DFT results

Cu (space group Fm-3m, no. 225), complex of two cobalt atoms replacing two copper atoms, 108-site supercell, 4.38 Å apart, on lattice sites 4.37 Å apart, sharing 2 host neighbours, parallel moments; r²SCAN (remark: a lower filling of the d orbitals may be missing); μ(Co): 1.88 μB